## In6SrBa (Fm-3m)
PET-MAD-S 1.6 (machine-learned potential) results
Voigt–Reuss–Hill shear modulus: 20.11 GPa
modulus of elasticity (Hill average): 49.99 GPa
single-crystal elastic constant C11: 52.82 GPa
single-crystal elastic constant C12: 22.24 GPa
single-crystal elastic constant C44: 24.15 GPa
Poisson's ratio (Hill): 0.243